crystal	space group	case	method	remark	result
slab model of the monoclinic HfO2 (001) surface (P21/c, free-standing, 6 cation layers)	-	2×1, bare, 2 Sm for Hf and 1 O vacancy per cell (53 Å²), dopants in the cation layer just beneath the outermost one	r2SCAN+rVV10	not checked against measurements; includes a move of the O vacancy to the surface; the k-mesh can miss a band edge; 4f levels left out	ionisation energy (face near the dopants) 6.29 eV; ionisation energy (far face) 7.41 eV; electron affinity (face near the dopants) 2.79 eV; electron affinity (far face) 3.91 eV; calculated band gap (counting any surface states) 3.5 eV
gaseous HfCl3(OH)	-	name: trichloro(hydroxo)hafnium	binary-encounter-Bethe (BEB) theory on G0W0 levels//ωB97X-D3(BJ)	not checked against measurements	total electron-impact ionization cross section at 100 eV 15.4 Å²; total electron-impact ionization cross section at 200 eV 12.2 Å²; total electron-impact ionization cross section at 500 eV 7.10 Å²; total electron-impact ionization cross section at 1000 eV 4.29 Å²
(100) HfF4 with one additional HfF4 unit	-	reaction Hf(HCOO)3* + F* → HfF(HCOO)3(g) at the added Hf atom (originally bonded to 6 F), 1.52 nm^2 surface supercell	HSE06-D3(BJ)//r2SCAN+rVV10	not checked against measurements	desorption energy of the etch product 3.43 eV
molybdenum mononitride (MoN)	Pnma, #62	migration of the Ar interstitial, Ar at rest in a N site, the N pushed out, direction of fastest permeation [010], 1 bar Ar, dilute limit assumed, no compound formed	r2SCAN + harmonic transition-state theory	not checked against measurements; the defect's cell may have distorted, which slightly raises its energy; the small cell strains the interstitial, raising its energy; the barrier along one axis is at rougher settings; one hop wasn't confirmed by a DFT saddle, so a barrier may be higher	log10 of the permeability in atoms/(m s) (100 °C) -187.1; log10 of the permeability in atoms/(m s) (400 °C) -97.3; log10 of the permeability in atoms/(m s) (800 °C) -55.6
6.25 cat.% La-doped monoclinic (P21/c) HfO2 with charge-compensating vacancies on 1.56% of the oxygen sites and the dopants filling consecutive cation planes perpendicular to the c axis of the polar phase	-	σ = 0, Hf30La2O63 supercell	DFT (r2SCAN)	-	mean static permittivity (at fixed strain) 18.3; lowest principal static permittivity (at fixed strain) 15.4; middle principal static permittivity (at fixed strain) 19.0; highest principal static permittivity (at fixed strain) 20.6
Sn on Si's site near the interface of SiO2 on Si0.75Ge0.25(001) strained to Si	-	interface 1, depth 1.1 Å into a-SiO2, 4 oxygen neighbors	hybrid DFT (HSE06)	one site in one model	net spin moment (charge state -1) 1 μB; length of the Sn atom's shortest bond, to O (charge state -1) 1.973 Å; intrinsic atomic orbital (IAO) charge of the Sn atom (charge state -1) 1.40 e; largest Hirshfeld spin of one atom, on Sn (charge state -1) 0.51 μB
indium gallium zinc oxide (ZnInGaO4)	R3m, #160	substitutional Zr on the In site (ZrIn), single-mode RTA at T = 300 K, ordered approximant, net defect charge +1 e, 1×10²⁶ defects/m³, e-ph scattering omitted	HSE06 (partly with r2SCAN force constants) + T-matrix and Boltzmann transport	the same calculation in r2SCAN missed its lab check on dopants that give free carriers; the defect's scattering is probably a little low; the change in the bonds probably reaches beyond the atoms calculated; the real, disordered material conducts heat much less well	phonon mean free path (below which 50% of the heat is carried) 160 nm
wurtzite ZnO	P63mc	N on O's site next to S on O's site, charge -1, C1 symmetry, local vibrational mode: the 2nd highest of 4	DFT (r2SCAN)	its lab check passed, but had no case like this	isotope shift of the harmonic wavenumber (¹⁵N in place of ¹⁴N at the defect's N) -17.5 cm-1